- tetragonal MgPd7Sb2 (magnesium palladium antimonide) (#139): r2SCAN shear modulus 41.8 GPa, Young's modulus E 114 GPa, Poisson's ratio (μ) 0.36, density ρ 9.56 g/cc, modulus of hydrostatic compression 136 GPa, universal anisotropy index A^U 1.0
- monoclinic RbNa2AlF6 (rubidium sodium aluminum fluoride) (#14): r2SCAN hole effective mass along the b axis 13 m_0, hole effective mass at 10° from the normal to the ab plane 14 m_0, m_h at 10° to [100] 30 m_0
- monoclinic KCeVWO6 (#8): r2SCAN+U E_form -2.71 eV per atom
- monoclinic La2Pt6Si (lanthanum platinum silicide) (#12): r2SCAN plasma frequency ω_p 3.70 eV, r.m.s. Fermi speed 5.14 ×10⁵ m/s, ρ_0 × λ 19.7 ×10⁻¹⁶ Ω m², plasma frequency along the direction where it is lowest 3.27 eV, largest intraband plasma frequency 4.00 eV, product of resistivity and electron mean free path along the most favourable axis 16.6 ×10⁻¹⁶ Ω m²
- monoclinic CsP2AtO8 (#12): r2SCAN nearest-neighbour P–O distance 1.48 Å, nearest-neighbour At–O distance 2.12 Å, nearest-neighbour Cs–O distance 3.16 Å
- orthorhombic Rb2CuMoSe4 (rubidium copper molybdenum selenide) (#70): r2SCAN+rVV10 E_above_hull 23 meV/atom, atomization energy per atom 3.69 eV per atom, density ρ 4.55 g/cc
- rhombohedral K2Ge(IO3)6 (#148): r2SCAN bulk/shear modulus ratio 1.36, longitudinal speed of sound 3.48 km s⁻¹, transverse speed of sound 2.12 km s⁻¹, mean acoustic wave velocity 2.34 km s⁻¹, Debye temperature 281 K, minimum lattice thermal conductivity κ_min 0.70 W/m·K
- tetragonal ordered BaRhSn0.5Si0.5 (#99): r2SCAN+rVV10 interband ε_2 at 3 eV 9.3, interband ε_2 at 5 eV 4.3
- triclinic Sr-Ca-Ni compound SrCa3Ni (#2): r2SCAN+rVV10 Ni 3d orbital occupancy per atom 9.2, centroid of the occupied Ni 3d PDOS (E_F = 0) -1.51 eV
- orthorhombic La-Mg-Co compound La6MgCo3 (#36): r2SCAN resistivity × MFP, worst axis 60.7 ×10⁻¹⁶ Ω m²
- rhombohedral BaIn2P2 (barium indium phosphide) (#166): r2SCAN+rVV10 energy separation between the two highest valence bands 1.19 eV
- orthorhombic K8P2Po (#71): r2SCAN+rVV10 E_form -0.55 eV per atom
- hexagonal Mn-Rh-Sn compound MnRhSn (#194): r2SCAN hyperbolic bandwidth 0.00 eV, average interband ε₂ between 800 and 2500 nm 13
- monoclinic Ba2GeO2Te2 (#11): r2SCAN+rVV10 electron effective mass m_n* (density of states) 0.46 m_0, effective conduction band density of states (300 K) 7.8e+18 cm^-3, gap to the next-higher conduction band 0.74 eV, hole eff. mass 1.3 m_0, m_h* (DOS) 2.8 m_0, N_V (300 K) 1.1e+20 cm^-3
- Tl2TiCl5F (I4mm): r2SCAN+rVV10 shifted to the HSE06 gap n_⊥c (λ = 589 nm) 2.20, n_c(589 nm) 2.15
- Ba2Pt4Ge3Sb (P-4m2): r2SCAN volume per atom 21.8 Å³ per atom